Computed values

With HSE, we obtain for Cl substituting for O paired with Hf substituting for Zr in monoclinic ZrO2 (P2_1/c) (charge 0, spin 1/2, on the O site with 3 Zr at a mean 2.09 Å, about C1 symmetry, nucleus: Zr with 6 O at 2.10 to 2.27 Å and 1 Cl at 2.44 Å, with the most spin) (remark: not checked against measurements) an e²qQ/h (⁹¹Zr) of -25.6 MHz and an asymmetry of the EFG tensor of 0.20.